Pt5AlGe [P4/mmm] / PET-OMat-S (machine-learned potential) / lowest optical phonon frequency at Γ (imaginary shown as negative) 64.08 cm⁻¹
LaNiO2 [P4/mmm], -3% biaxial strain in the (100) plane, other dimensions held / HSE06 hybrid DFT / magnetization M 0.24 μ_B/atom